* ZrAsP [Pnma]: r²SCAN density 6.01 g/cm³, cohesive energy 4.97 eV/atom, states at Fermi level 0.104 per eV per atom
* Pt15RuS16 [I-4]: r²SCAN density 10.68 g/cm³, cohesive energy 4.81 eV/atom
* Y5Ni10Cu2 [Imm2], no spin: r²SCAN density 7.24 g/cm³, cohesive energy 4.71 eV/atom, states at Fermi level 0.488 per eV per atom
* CsPd3Rh3Te12 [P-31m]: r2SCAN+rVV10 density 7.50 g/cm³, energy above competing phases 39 meV/atom, cohesive energy 3.70 eV/atom, states at Fermi level 0.35 per eV per atom